DFT results

diamond-cubic Ge (Fd-3m), Al on Ge's site next to N on Ge's site, at the measured lattice, charge -1, spin 1/2, about Cs symmetry, nucleus: Ge with 4 Ge at 2.45 Å, 6.2 Å from the atom with the most spin, mean of 2 alike | r²SCAN on HSE06 geometries (remark: this charge is never the stable one; the isotropic part lacks core polarization) | isotropic ⁷³Ge hyperfine constant: -10.2 MHz | anisotropic ⁷³Ge hyperfine coupling constant b (A∥ = a + 2b): -1.12 MHz
argutite (germanium oxide), mercury atom occupying a germanium lattice site, charge +1, spin 1/2, about D2h symmetry, nucleus: Ge with 6 O at 1.86 to 1.94 Å, 3.49 Å from the atom with the most spin, mean of 4 alike | HSE06 (remark: the isotropic part lacks core polarization) | isotropic ⁷³Ge hyperfine constant: 0.56 MHz | anisotropic ⁷³Ge hyperfine coupling constant b (A∥ = a + 2b): -0.06 MHz
wurtzite AlN (P63mc), Ge on Al's site next to Li on Al's site, charge +1, spin 1, about C1 symmetry, nucleus: Ge with 4 N at 1.82 to 1.89 Å, part of the defect, 5.01 Å from the atom with the most spin | DD-PBE0 on HSE06 geometries (remark: the ground state is unsure; the isotropic part lacks core polarization) | isotropic ⁷³Ge hyperfine constant: 0.35 MHz | anisotropic ⁷³Ge hyperfine coupling constant b (A∥ = a + 2b): -0.04 MHz